1. sublimation Zn2(C6H10NS2)4(s) → Zn2(C6H10NS2)4(g) (C6H10NS2 has SMILES S=C([S-])N1CCCCC1), molecular crystal, space group P-1, Z = 1 in the primitive cell: r2SCAN+rVV10//rev-vdW-DF2 (remark: the same calculation in rev-vdW-DF2 missed its lab check on differences between like compounds) static sublimation energy (no vibrations) 278.3 kJ/mol, sublimation enthalpy at 298 K (estimated as the static energy minus 2RT) 273.4 kJ/mol
2. solid Al(C10H18N3)H2 (C10H18N3 has SMILES CN(C)Cc1ccc(CN(C)C)[n-]1), molecular crystal, space group P21/c, Z = 4 in the primitive cell: rev-vdW-DF2 (remark: this method missed its lab check on differences between like compounds; this functional's sublimation energies depend on the pseudopotentials) static sublimation energy (no vibrations) 101.8 kJ/mol, sublimation enthalpy at 298 K (estimated as the static energy minus 2RT) 96.9 kJ/mol, energy to separate the crystal into unrelaxed molecules 104.8 kJ/mol, energy change of a free molecule on relaxing from its shape in the crystal -2.9 kJ/mol
3. MoF6(cr), molecular crystal, SG Pnma, 4 f.u./primitive cell: r2SCAN+rVV10//rev-vdW-DF2 (remark: the same calculation in rev-vdW-DF2 missed its lab check on differences between like compounds; the volume may be wrong, to judge by measurements) static sublimation energy (no vibrations) 53.0 kJ/mol, sublimation enthalpy at 298 K 48.0 kJ/mol
4. sublimation Zn2(S2CNEt2)4(s) → Zn2(S2CNEt2)4(g), molecular crystal, space group P21/c, Z = 2 in the primitive cell: r2SCAN-D4//rev-vdW-DF2 (remark: the same calculation in rev-vdW-DF2 missed its lab check on differences between like compounds) static sublimation energy (no vibrations) 227.5 kJ/mol, sublimation enthalpy at 298 K 223.3 kJ/mol, D4 dispersion part of the static sublimation energy 131.6 kJ/mol
5. solid Ga(C6H14PSe2)3 (C6H14PSe2 has SMILES CC(C)P(=[Se])([Se-])C(C)C), molecular crystal, space group P21/c, Z = 4 in the primitive cell: r2SCAN-D4//rev-vdW-DF2 (remark: the same calculation in rev-vdW-DF2 missed its lab check on differences between like compounds; the molecule's bonding changes as it leaves the crystal) static sublimation energy (no vibrations) 183.0 kJ/mol, sublimation enthalpy at 298 K (estimated as the static energy minus 2RT) 178.0 kJ/mol, D4 dispersion part of the static sublimation energy 121.7 kJ/mol
6. sublimation Cu2(C5H10NSe2)4(s) → Cu2(C5H10NSe2)4(g) (C5H10NSe2 has SMILES CCN(CC)C(=[Se])[Se-]), molecular crystal, space group P21/c, Z = 2 in the primitive cell: rev-vdW-DF2 (remark: this method missed its lab check on differences between like compounds; this functional's sublimation energies depend on the pseudopotentials) static sublimation energy (no vibrations) 270.9 kJ/mol, sublimation enthalpy at 298 K (estimated as the static energy minus 2RT) 266.0 kJ/mol, energy to separate the crystal into unrelaxed molecules 282.4 kJ/mol, energy change of a free molecule on relaxing from its shape in the crystal -11.5 kJ/mol
7. solid Er(iPr-guan)3, molecular crystal, space group P-1, Z = 2 in the primitive cell: PBE0-D4//rev-vdW-DF2 (remark: the same calculation in rev-vdW-DF2 missed its lab check on differences between like compounds) static sublimation energy (no vibrations) 118.9 kJ/mol, sublimation enthalpy at 298 K (estimated as the static energy minus 2RT) 113.9 kJ/mol, D4 dispersion part of the static sublimation energy 153.1 kJ/mol
8. the sublimation In2(OtBu)6(s) → In2(OtBu)6(g), molecular crystal, space group P-1, 1 formula unit per primitive cell, an ordered model of a disordered crystal: r2SCAN+rVV10//rev-vdW-DF2 (remark: the same calculation in rev-vdW-DF2 missed its lab check on differences between like compounds) static sublimation energy (no vibrations) 150.7 kJ/mol, sublimation enthalpy at 298 K 147.2 kJ/mol
9. solid Mo(iPr-amd)(C5Me5)(NtBu), molecular crystal structure, sp. gr. P212121, primitive cell containing 4 f.u.: r2SCAN-D4//rev-vdW-DF2 (remark: the same calculation in rev-vdW-DF2 missed its lab check on differences between like compounds) static sublimation energy (no vibrations) 113.9 kJ/mol, sublimation enthalpy at 298 K (estimated as the static energy minus 2RT) 109.0 kJ/mol, D4 dispersion part of the static sublimation energy 82.7 kJ/mol
10. reaction (1/2) Ni2(C5H5)2(CO)2(cr) → NiC6H5O(g), molecular crystal, P-1, Z = 4 (primitive cell), ordered model of the disordered structure: PBE0-D4//rev-vdW-DF2 (remark: the same calculation in rev-vdW-DF2 missed its lab check on differences between like compounds) static sublimation energy (no vibrations) 120.9 kJ/mol, sublimation enthalpy at 298 K (estimated as the static energy minus 2RT) 116.0 kJ/mol
11. solid Hf(C8H13O3)4 (C8H13O3 has SMILES CC([O-])=CC(=O)OC(C)(C)C), molecular solid, I41/a, 2 f.u. per primitive cell, assumed isostructural with the zirconium analogue: rev-vdW-DF2 (remark: this method missed its lab check on differences between like compounds; this functional's sublimation energies depend on the pseudopotentials) static sublimation energy (no vibrations) 197.8 kJ/mol, sublimation enthalpy at 298 K 193.6 kJ/mol, energy to separate the crystal into unrelaxed molecules 202.7 kJ/mol, energy change of a free molecule on relaxing from its shape in the crystal -4.9 kJ/mol
12. solid Ru(C11H17)(C7H5F6) (C11H17 has SMILES CCc1c(C)c(C)[c-](C)c1C, C7H5F6 has SMILES C=C(C=C([CH2-])C(F)(F)F)C(F)(F)F), molecular crystal structure, sp. gr. P21, primitive cell containing 2 f.u.: r2SCAN-D4//rev-vdW-DF2 (remark: the same calculation in rev-vdW-DF2 missed its lab check on differences between like compounds) static sublimation energy (no vibrations) 99.7 kJ/mol, sublimation enthalpy at 298 K (estimated as the static energy minus 2RT) 94.7 kJ/mol, D4 dispersion part of the static sublimation energy 68.4 kJ/mol
13. solid In(C15H27P2) (C15H27P2 has SMILES CC(C)(C)c1pc(C(C)(C)C)c(C(C)(C)C)[p-]1), molecular crystal, P-1, Z = 2 (primitive cell), ordered model of the disordered structure: r2SCAN+rVV10//rev-vdW-DF2 (remark: the same calculation in rev-vdW-DF2 missed its lab check on differences between like compounds) static sublimation energy (no vibrations) 125.2 kJ/mol, sublimation enthalpy at 298 K (estimated as the static energy minus 2RT) 120.2 kJ/mol
14. sublimation 1/2 Zr2(C8H13O3)2(OiPr)6(s) → ZrC17H34O6(g) (C8H13O3 has SMILES CC([O-])=CC(=O)OC(C)(C)C), molecular crystal, space group P-1, Z = 2 in the primitive cell: rev-vdW-DF2 (remark: this method missed its lab check on differences between like compounds; this functional's sublimation energies depend on the pseudopotentials) static sublimation energy (no vibrations) 180.8 kJ/mol, sublimation enthalpy at 298 K 176.7 kJ/mol
15. solid Co(C13H14) (C13H14 has SMILES c1c[cH-]c(CCCc2ccc[cH-]2)c1), molecular crystal, space group Pc, 2 formula units per primitive cell: r2SCAN-D4//rev-vdW-DF2 (remark: the same calculation in rev-vdW-DF2 missed its lab check on differences between like compounds) static sublimation energy (no vibrations) 94.2 kJ/mol, sublimation enthalpy at 298 K (estimated as the static energy minus 2RT) 89.2 kJ/mol, D4 dispersion part of the static sublimation energy 58.8 kJ/mol
16. sublimation 1/4 Cu4(C3H5O2)4(s) → CuC3H5O2(g) (C3H5O2 has SMILES CCC(=O)[O-]), molecular crystal, P-1, Z = 2 (primitive cell), ordered model of the disordered structure: r2SCAN-D4//rev-vdW-DF2 (remark: the same calculation in rev-vdW-DF2 missed its lab check on differences between like compounds; the crystal's bond lengths may be wrong, to judge by measurements) static sublimation energy (no vibrations) 298.0 kJ/mol, sublimation enthalpy at 298 K (estimated as the static energy minus 2RT) 293.1 kJ/mol
17. solid Al(C12H22N3)(Me)2 (C12H22N3 has SMILES CN(C)Cc1ccc(CNC(C)(C)C)[n-]1), molecular crystal, space group P21/c, 4 formula units per primitive cell: PBE0-D4//rev-vdW-DF2 (remark: the same calculation in rev-vdW-DF2 missed its lab check on differences between like compounds) static sublimation energy (no vibrations) 114.1 kJ/mol, sublimation enthalpy at 298 K (estimated as the static energy minus 2RT) 109.2 kJ/mol, D4 dispersion part of the static sublimation energy 110.4 kJ/mol
18. sublimation 1/2 In2(C7H13N2)2(Me)4(s) → InC9H19N2(g) (C7H13N2 has SMILES CC(C)[N-]C1=NCCC1), molecular solid, P21/c, 2 f.u. per primitive cell, assumed isostructural with the aluminum analogue: r2SCAN-D4//rev-vdW-DF2 (remark: the same calculation in rev-vdW-DF2 missed its lab check on differences between like compounds; the real compound may be bridged, and far less volatile) static sublimation energy (no vibrations) 109.0 kJ/mol, sublimation enthalpy at 298 K (estimated as the static energy minus 2RT) 104.0 kJ/mol
19. sublimation 1/2 Ti2(C10H15N)2(NMe2)4(s) → TiC14H27N3(g) (C10H15N has SMILES [N-2]C12CC3CC(CC(C3)C1)C2), molecular crystal, space group P21/c, Z = 2 in the primitive cell: r2SCAN-D4//rev-vdW-DF2 (remark: the same calculation in rev-vdW-DF2 missed its lab check on differences between like compounds) static sublimation energy (no vibrations) 289.4 kJ/mol, sublimation enthalpy at 298 K (estimated as the static energy minus 2RT) 284.5 kJ/mol
20. vaporization of solid Al2(NiPr2)2H4 to Al2(NiPr2)2H4(g), molecular crystal, space group C2/c, Z = 2 in the primitive cell: r2SCAN-D4//rev-vdW-DF2 (remark: the same calculation in rev-vdW-DF2 missed its lab check on differences between like compounds) static sublimation energy (no vibrations) 106.9 kJ/mol, sublimation enthalpy at 298 K 103.7 kJ/mol, D4 dispersion part of the static sublimation energy 66.9 kJ/mol
21. solid CH3GeNO (SMILES O=C=[N][GeH3]), molecular crystal, SG Pnma, 4 f.u./primitive cell: r2SCAN-D4//rev-vdW-DF2 (remark: the same calculation in rev-vdW-DF2 missed its lab check on differences between like compounds) static sublimation energy (no vibrations) 54.7 kJ/mol, sublimation enthalpy at 298 K 48.4 kJ/mol, D4 dispersion part of the static sublimation energy 21.2 kJ/mol
22. formation of one gas-phase Mo2F8O2 molecule from 2 formula units of solid MoOF4, P21/c chain phase, primitive cell of 8 formula units: rev-vdW-DF2 (remark: this method missed its lab check on differences between like compounds; this functional's sublimation energies depend on the pseudopotentials) static sublimation energy (no vibrations) 74.0 kJ/mol, sublimation enthalpy at 298 K 69.1 kJ/mol
23. solid Ce(C5HMe4)3 (C5HMe4 has SMILES Cc1c(C)c(C)[cH-]c1C), molecular crystal, space group R-3, Z = 2 in the primitive cell: r2SCAN+rVV10//rev-vdW-DF2 (remark: the same calculation in rev-vdW-DF2 missed its lab check on differences between like compounds) static sublimation energy (no vibrations) 160.7 kJ/mol, sublimation enthalpy at 298 K 156.5 kJ/mol
24. solid Al(C17H32N3)(Me)2 (C17H32N3 has SMILES CCN(CC)C(=NC1CCCCC1)[N-]C1CCCCC1), molecular crystal, space group C2/c, Z = 2 in the primitive cell: PBE0-D4//rev-vdW-DF2 (remark: the same calculation in rev-vdW-DF2 missed its lab check on differences between like compounds) static sublimation energy (no vibrations) 117.6 kJ/mol, sublimation enthalpy at 298 K 114.2 kJ/mol, D4 dispersion part of the static sublimation energy 129.0 kJ/mol